Computed values

## Hg<sub>9</sub>Mg<sub>2</sub>PbS<sub>6</sub>Te<sub>6</sub> (#8)
PET-OMAD-S (machine-learned potential) results
bulk modulus K: 43 GPa

## AlHf<sub>5</sub>Zn<sub>4</sub> (#123)
DFT-HSE06 results
volume per atom: 18.2 A^3/atom

## Ag<sub>5</sub>Pd<sub>4</sub> (#12)
PET-MAD-S 1.6 (machine-learned potential) results
shear modulus (VRH average): 42.41 GPa
Young's modulus E in the Hill approximation: 113.6 GPa
Hill-averaged Poisson ratio: 0.339
polycrystalline longitudinal elastic wave velocity v<sub>l</sub>: 3.980 km/s
speed of sound (shear waves, polycrystal): 1.965 km/s
Debye characteristic temperature from elastic data: 259.5 K

## FeCo3Pd4Ni6 (Pm)
SevenNet-l3i5 (machine-learned potential) results
volume per atom: 12.6 A^3/atom

## CGe<sub>6</sub>Si<sub>3</sub> (#160)
PET-MAD-S 1.6 (machine-learned potential) results
heat of formation: 0.26 eV/atom

## Mn<sub>3</sub>N (#182), +1.6% (10-10) biaxial strain
HLE17 results
average DOS within approximately ±0.2 eV of the Fermi level: 0.795 states/eV per atom
spin polarization P close to the Fermi level: -42.90 %
maximum spin magnetic moment on a single atom: 3.508 μB

## FeMn<sub>3</sub>Pt<sub>4</sub> (#123)
rVV10 results
remark: not the ground state
average DOS within approximately ±0.2 eV of the Fermi level: 0.649 states/eV per atom
spin polarization P close to the Fermi level: -29.96 %
shear modulus (VRH average): 72.13 GPa
Young's modulus E in the Hill approximation: 189.2 GPa
elastic stiffness constant C<sub>11</sub>: 264.6 GPa
elastic stiffness constant C<sub>12</sub>: 78.15 GPa

## Bi<sub>2</sub>O<sub>4</sub>Sr (#12), -3% (100) biaxial strain
BLYP+D3 results
harmonic average of the effective mass of holes over crystal directions: 1.681 m_e

## Co<sub>3</sub>Mn (#123)
RPA@PBEsol results
remark: doubtful: it includes the strain energy of another functional's geometry
heat of formation: 0.02 eV/atom

## PbHfS3 (R3c)
DFT-HSE06 results
conduction-band effective mass: 0.42 m_e

## LaMg<sub>2</sub>Y (#225)
DFT-HSE06 results
remark: doubtful: it includes the strain energy of another functional's geometry
heat of formation: -0.16 eV/atom

## CuGaBr4 (I-4)
LAK results
remark: doubtful: it includes the strain energy of another functional's geometry
heat of formation: -1.00 eV/atom

## KO<sub>3</sub>Ta (#221), under +2.25% shear between [110] and [001]
DFT-HSE06 results
average nearest-neighbour interatomic distance: 2.155 Å
shortest Ta–neighbor distance in the first coordination shell: 1.994 Å
longest Ta bond length in the first coordination shell: 1.994 Å

## MgZrF6 (P4/mmm), +1.6% biaxial strain in the (001) plane
DFT-HSE06 results
theoretical bandgap: 1.81 eV

## B<sub>2</sub>Cr (#166), -2.4% (10-10) biaxial strain
DFT-r2SCAN results
out-of-plane strain ε<sub>⊥</sub> for the (10-10) orientation: 1.034 %

## chalcopyrite AgAlS<sub>2</sub>, under +4.5% shear between [110] and [001]
PBEsol+D3(BJ) results
theoretical bandgap: 1.81 eV
measured: unstrained AgAlS2 (chalcopyrite, I-42d): band gap 3.13 eV

## CoPd2NiSi4 (Pm), -2% biaxial strain in the (001) plane
DFT-PBEsol results
volume per atom: 12.8 A^3/atom

## Au<sub>3</sub>In (#139)
optB86b-vdW results
heat of formation: -0.12 eV/atom

## AsBaK (#216)
SOGGA results
theoretical bandgap: 0.88 eV

## Co<sub>4</sub>FeNi<sub>2</sub> (#160), -1.5% (0001) biaxial strain
MGGAC results
average DOS within approximately ±0.2 eV of the Fermi level: 0.784 states/eV per atom
spin polarization P close to the Fermi level: -68.02 %
maximum spin magnetic moment on a single atom: 2.724 μB

## HfPd<sub>4</sub>Sn<sub>3</sub> (#166), using the HfPd<sub>4</sub>Al<sub>3</sub> cell parameters
DFT-r2SCAN results
average DOS within approximately ±0.2 eV of the Fermi level: 0.356 states/eV per atom

## GeIn<sub>3</sub>Pt<sub>4</sub> (#139)
DFT-HSE06 results
average DOS within approximately ±0.2 eV of the Fermi level: 0.291 states/eV per atom

## Pd<sub>7</sub>PtRe (#44)
DFT-PBEsol results
volume per atom: 14.5 A^3/atom

## Ni<sub>6</sub>PdPt (#225)
EAM (force field) results
bulk modulus K: 195 GPa

## Hg<sub>2</sub>MgSTe<sub>2</sub> (#119), -1% (110) biaxial strain
B3PW91 results
theoretical smallest valence-to-conduction band gap at the same k-point: 1.262 eV

## CGe<sub>3</sub>Si<sub>3</sub>Zr (#156)
PET-OMAD-S (machine-learned potential) results
heat of formation: 0.00 eV/atom

## Al<sub>2</sub>O<sub>4</sub>Zn spinel, under +1.5% shear between [001] and [110]
DFT-HSE06 results
theoretical bandgap: 5.89 eV

## FePdTi2 (P4/mmm)
MACE-MPA-0 (machine-learned potential) results
bulk modulus K: 159 GPa

## Ca<sub>3</sub>GeO<sub>5</sub> (#215)
DFT-PBEsol results
conduction-band effective mass: 0.42 m_e

## IrRu<sub>7</sub> (#139), using the Fe<sub>7</sub>Ir cell parameters
DFT-PBEsol results
average DOS within approximately ±0.2 eV of the Fermi level: 1.315 states/eV per atom

## ordered CdS<sub>0.8</sub>Se<sub>0.2</sub> (#87), uniaxially strained by -1% along [001]
HSE03 results
optical absorption threshold at 10 per micron: 3.027 eV
optical reflectivity at a wavelength of 589 nm: 25.77 %
n at 589 nm: 3.062
extinction coefficient at 589 nm: 0.006
n at 193 nm: 1.604
extinction coefficient at 193 nm: 1.992

## Cr5Ir (P4/mmm), at 4 GPa
DFT-PBEsol results
volumetric strain: -1.371 %